Computed values

[HSE06 on r²SCAN geometries] Ag atom inserted into amorphous ZrSiO4, q = +1, EF = Eg/2 above the VBM, average of the lowest-energy sites of all cells (remark: not checked against measurements; a learned potential made the glass): solution energy relative to an isolated Ag atom = -2.09 eV
[HSE06] monoclinic HfO2, oxygen vacancy adjacent to tungsten substituting for hafnium, O site with Hf coordination number 3 and average bond distance 2.08 Å, supercell moment 3 μB for charge -1, 2 μB for charge -2 (remark: the spin is unsure; the host also self-traps holes; such values missed their lab check): emission FWHM at 0 K for hole capture in charge state -2 = 0.48 eV
[r²SCAN with HSE06 band edges] luzonite Ga0.75Al0.25As (P-43m), germanium substituting for arsenic, alloy with ordered site occupancies (remark: may be too deep; only probably shallow; this method missed its lab check): trap level Et − Ev (0/−) = 0.14 eV, trap depth Ec − Et (0/−) = 1.53 eV
[HSE06] beta-Ga2O3 (C2/m), lithium substituting for gallium, charge +1, spin 3/2, on the Ga site with 4 O at a mean 1.84 Å, about Cs symmetry, nucleus: Ga with 4 O at 1.83 to 1.86 Å, 5.33 Å from the atom with the most spin (remark: the ground state is unsure; the isotropic part lacks core polarization): ⁶⁹Ga isotropic hyperfine coupling = -12.7 MHz, ⁶⁹Ga anisotropic hyperfine parameter b (A∥ = a + 2b) = 0.31 MHz
[PBEsol on r²SCAN geometries] HfC (Fm-3m), Sn on C's site, rich limits set by the pure elements or spontaneous vacancies, ignoring other compounds (remark: not checked against measurements): Sn impurity formation energy in the Hf-rich limit, referenced to bulk Sn = 5.30 eV, Sn impurity formation energy in the C-rich limit, referenced to bulk Sn = 6.52 eV
[TASK] O vacancy near the interface of orthorhombic HfO2(100) on amorphous SiO2, 4.5 Å into orthorhombic HfO2 from interface 2, site bonded to 3 Hf (remark: one site in one model; shallow levels aren't counted): stable charge state with the Fermi level at the VBM of orthorhombic HfO2 = 2 e, equilibrium defect charge state for EF at the orthorhombic HfO2 CBM = -2 e
[r²SCAN+rVV10//rev-vdW-DF2] the reaction Al(CH3CH(CH2)CH3)2Cl* → Al(CH3CH(CH2)CH3)Cl* + CH3CH(CH2)CH3* on Al/Cu-terminated θ-CuAl2(101) (remark: this method puts whole depositions too far uphill): reaction energy at infinite separation of the adsorbed species = -0.06 eV
[HSE06-D3(BJ)//r²SCAN+rVV10] SnF4(001), reaction Sn* + F* + CH3SH(g) → Sn(SCH3)* + HF(g) at a top Sn atom (originally bonded to 6 F), 1.65 nm² cell (remark: not checked against measurements): ligand uptake energy (negative = exothermic) = -0.62 eV